{"compound": "SnGeO4", "space_group": "P21/c", "system": "+2% biaxial strain in the (001) plane", "method": "PBE", "hole mass (harmonic mean over directions) [m_e]": 1.674, "energy relative to the unstrained cell [meV/atom]": 7.132, "mean in-plane stress, positive in tension [GPa]": 5.212}
{"compound": "WMo₃S₃Te₅", "space_group": "No. 8", "method": "r2SCAN+rVV10", "hole mass (harmonic mean over directions) [m_e]": 1.906}
{"compound": "Ga₃AlO₆", "space_group": "No. 146", "system": "+1% equibiaxial strain in (0001)", "method": "PBE", "hole mass (harmonic mean over directions) [m_e]": 1.623, "energy relative to the unstrained cell [meV/atom]": 2.456, "mean in-plane stress, positive in tension [GPa]": 4.404}
{"compound": "Mo4Se3S5", "space_group": "Cm", "system": "-3.6% biaxial strain in the (100) plane", "method": "GFN1-xTB (tight binding)", "remark": "doubtful: it relaxed to a cell whose proportions differ from the given one's by over 8%", "hole mass (harmonic mean over directions) [m_e]": 1.450, "energy relative to the unstrained cell [meV/atom]": 28.07, "mean in-plane stress, positive in tension [GPa]": -7.077}
{"compound": "ScGe₂SbTe₅", "space_group": "No. 156", "method": "GLLB-SC", "hole mass (harmonic mean over directions) [m_e]": 0.166}
{"compound": "Cd₂BVO₆", "space_group": "No. 146", "system": "in the Mg₂BVO₆ lattice", "method": "PBEsol", "hole mass (harmonic mean over directions) [m_e]": 1.734}
{"compound": "MgZn2Te3", "space_group": "Imm2", "method": "PBE+D3", "hole mass (harmonic mean over directions) [m_e]": 0.252}
{"compound": "Sc2InAl2N5", "space_group": "Immm", "system": "-1.5% uniaxial strain along [100]", "method": "r2SCAN", "hole mass (harmonic mean over directions) [m_e]": 0.516, "energy relative to the unstrained cell [meV/atom]": 3.358, "uniaxial stress, positive in tension [GPa]": -6.630}